Simulation summary

Formula & Symmetry & measured & Functional & Enthalpy of formation [eV atom⁻¹] \\
\hline
Ge3C & P-3m1 & - & DFT (LDA) & 0.60 \\
WC-type NbN & - & NbN (hexagonal): formation enthalpy -55.9 kcal/mol (298 K) & DFT-PBEsol & -1.33 \\
cubic BiBaNa & No. 216 & - & PBEsol+D3(BJ) & -0.68 \\
hexagonal InZrHf & No. 194 & - & hybrid DFT (HSE06) & -0.23 \\